Ta8Nb2B5 [C2/m] | SevenNet-0 (machine-learned potential) | shear modulus (Hill average): 32.08 GPa | Young's modulus (Hill average): 90.51 GPa
MnCo8Ni [P3m1, No. 156] | PBEsol (remark: doubtful) | volume: 10 Å³/atom
In3Sn [Cm] | MACE-MPA-0 (machine-learned potential) (remark: doubtful: it relaxed to a cell whose proportions differ from the given one's by over 8%) | energy of formation: 0.1 eV/atom
Pt2TeSe3 [P2/m, No. 10], -1% biaxial strain in the (001) plane | PBE+D3(BJ) (remark: doubtful: it relaxed to a cell whose proportions differ from the given one's by over 8%) | density of states within about 0.4 eV of the Fermi level: 0.296 states/eV per atom | energy relative to the unstrained cell: 2.406 meV/atom | mean in-plane stress, positive in tension: -1.819 GPa